DFT results

Crystal, Space group, System, Theory, Peak figure of merit with electrons at 300 K for the calculated lattice
Be4Te3Se, P-43m, "temperature: 300, bands: hse06, carriers: electrons, doping: 19", "derived from AMSET without the carriers' screening of phonons (r2SCAN's bands fitted to HSE06's, with spin-orbit coupling), and from the phonons' Boltzmann equation (r2SCAN+rVV10)", 0.01
GaInZnTe4, I-4, -, "derived from AMSET without the carriers' screening of phonons (r2SCAN's bands fitted to HSE06's, with spin-orbit coupling), and from the phonons' Boltzmann equation (r2SCAN+rVV10)", 0.102
pyrite-type CdSe2, -, -, "derived from AMSET without the carriers' screening of phonons (r2SCAN's bands fitted to HSE06's, with spin-orbit coupling), and from the phonons' Boltzmann equation (r2SCAN+rVV10)", 0.2029
orthorhombic ZnSnN2, Pna21, -, "derived from AMSET without the carriers' screening of phonons (r2SCAN's bands fitted to HSE06's, with spin-orbit coupling), and from the phonons' Boltzmann equation (r2SCAN)", 0.0034
Cd2Si2SbAs3, C2, -, "derived from AMSET without the carriers' screening of phonons (r2SCAN's bands fitted to HSE06's, with spin-orbit coupling), and from the phonons' Boltzmann equation (r2SCAN)", 0.0409
In4Se3S, P63mc, -, "derived from AMSET without the carriers' screening of phonons (r2SCAN's bands fitted to HSE06's, with spin-orbit coupling), and from the phonons' Boltzmann equation (r2SCAN+rVV10)", 0.014
Cd4GeS6 (cadmium thiogermanate), Cc, -, "derived from AMSET without the carriers' screening of phonons (r2SCAN's bands fitted to HSE06's, with spin-orbit coupling), and from the phonons' Boltzmann equation (r2SCAN)", 0.0393
Cd2Si2BiAs3, C2, -, "derived from AMSET without the carriers' screening of phonons (r2SCAN's bands fitted to HSE06's, with spin-orbit coupling), and from the phonons' Boltzmann equation (r2SCAN)", 0.0645
Bi3InSe6, R3m, -, "derived from AMSET without the carriers' screening of phonons (r2SCAN's bands fitted to HSE06's, with spin-orbit coupling), and from the phonons' Boltzmann equation (r2SCAN+rVV10)", 0.079
Bi2SeS2, R-3m, -, "derived from AMSET without the carriers' screening of phonons (r2SCAN's bands fitted to HSE06's, with spin-orbit coupling), and from the phonons' Boltzmann equation (r2SCAN+rVV10)", 0.0381
Ga2SiTe, I-42d, -, "derived from AMSET without the carriers' screening of phonons (r2SCAN's bands fitted to HSE06's, with spin-orbit coupling), and from the phonons' Boltzmann equation (r2SCAN+rVV10)", 0.125